Simulation summary

1. KCO2H (space group Cmcm): PBEsol static dielectric constant 5.7
2. ordered CdSe0.25Te0.75 (space group I-42m): r²SCAN+D3(BJ)-ATM (remark: doubtful) static dielectric constant 10.5